DFT results

Calculations on negative charge carriers (e⁻) in SrCaZnAs₂ (space group Cmc2₁) with HSE06 + SOC yield an absolute Seebeck coefficient S(T = 900 K) at doping level N = 1e+18 cm⁻³ of -544 uV/K, an absolute Seebeck coefficient S(T = 900 K) at doping level N = 1e+19 cm⁻³ of -348 uV/K and an absolute Seebeck coefficient S(T = 900 K) at doping level N = 1e+20 cm⁻³ of -168 uV/K.